Calculated properties

We ran DFT-r2SCAN on the half-Heusler HfCoBi(100) surface (slab: large) and found that its meta-GGA (r2SCAN) adsorption energy for *O is -1.273 eV.

When HoCuAl in P-62m is calculated with DFT-r2SCAN, the mass density is 7.59 g/cm3, the E_compound − E_competing phases is -55 meV/atom and the Fermi-level density of states is 0.59 per eV per atom.

When the MnCu4In(10-10) surface in P63mc is calculated with DFT-r2SCAN, the surface energy σ is 1.42 J/m².

When Ca2PF in Pmmn is calculated with DFT-r2SCAN, the modulus of rigidity (G) is 35 GPa and the elastic modulus (E) is 87 GPa.

We ran DFT-r2SCAN on Fe2Al3 in I4/mmm and found that its mass density is 5.17 g/cm3, its E_compound − E_competing phases is 57 meV/atom, its cohesive energy of the solid is 4.22 eV/atom and its Fermi-level density of states is 0.55 per eV per atom.

When Bi12In3CrO28 in P1 is calculated with DFT-r2SCAN, the atomic volume is 14.8 A^3/atom.

We ran DFT-r2SCAN on the Zr6RuBi2(10-10) surface in P-62m and found that its surface energy σ is 1.25 J/m².

We ran r²SCAN+rVV10 on the lanthanum formate(11-20) surface in R3m and found that its IP is 6.98 eV.

We ran r²SCAN+rVV10 on CaGeSe2 in R-3m and found that its ΔEf is -1.18 eV/atom.

We ran r²SCAN+D4 on BiGeTe3 in R-3 and found that its atomic volume is 34.4 A^3/atom.

When Li9SrPd3 in C2/m (compare: elements) is calculated with DFT-PBEsol, the volume V from the PBE functional revised for solids (PBEsol) is 17.45 A^3/atom and the formation energy calculated with the PBEsol functional is -0.250 eV/atom.

When CoCd4In7Sn4As16 in I-4 is calculated with r²SCAN+rVV10, the atomic volume is 27.4 A^3/atom.

When C49 hafnium disilicide is calculated with DFT-r2SCAN, the elongation ratio of the Wulff shape is 1.02, the degree of flatness of the equilibrium particle shape is 1.19, the Wulff area fraction of the main facet family is 28 %, the mean specific surface energy of the Wulff polyhedron is 1.575 J/m², the nanoparticle formation energy (size 5 nm) is -0.360 eV/atom and the equilibrium crystal shape (ECS) sphericity Ψ is 0.95.

We ran DFT-HSE06 on Ag3AsSe3 in R3c and found that its calculated bandgap is 1.32 eV.

We ran DD-r²SCANH on lithium tetrachloroaluminate in P21/c and found that its calculated bandgap is 9.36 eV.

When Ca2GdRuO6 in C2/m is calculated with r²SCAN+rVV10, without spin-orbit coupling, averaged at 300 K, over all directions, the average hole effective mass is 4.02 m_0.

When the (112) surface of ThTaGe2 in Pnma is calculated with r²SCAN+rVV10, the surface energy σ is 1.47 J/m².

When Hf7Ir(P2O7)8 in P1 is calculated with DFT-r2SCAN, the atomic volume is 14.2 A^3/atom.

We ran DFT-r2SCAN on Fe3Co4Al in Im-3m and found that its mass density is 7.81 g/cm3, its E_compound − E_competing phases is 14 meV/atom, its cohesive energy of the solid is 4.86 eV/atom and its Fermi-level density of states is 0.20 per eV per atom.

We ran r²SCAN+rVV10 on CoNb3Se8 in P2/m and found that its net magnetization is 0.08 Bohr magnetons per atom.

We ran an optimally tuned hybrid (PBE-based) on kyawthuite (bismuth antimonate) and found that its tuned short-range exact-exchange mixing parameter is 23.4 % and its second central moment of the Wannier function used in the tuning procedure is 0.99 Å².

We ran r²SCAN+rVV10 on a neutral Cu vacancy in Y2Cu2Ag in P4/mbm and found that its net magnetic moment of the vacancy supercell relative to the pristine supercell is 0.36 Bohr magnetons.

We ran rev-vdW-DF2 on aluminum monoselenide in R-3m and found that its mass density is 3.49 g/cm3 and its E_compound − E_competing phases is 6 meV/atom.

When a neutral O vacancy in PbNi6Mn2Te3O18 in P63/m (in the oxygen-rich limit) is calculated with r²SCAN+U, the E_f is 3.26 eV.